DFT results

Formula & System & Functional & Br(4p) character of the hole left by vertical ionisation [%] & Root-mean-square orbital radius r$_{rms}$ of the electron removed by vertical ionization [Å] \\
\hline
gaseous SiClBr3 & name: tribromochlorosilane & ωB97M-V//ωB97X-D3(BJ) & 100 & 2.4 \\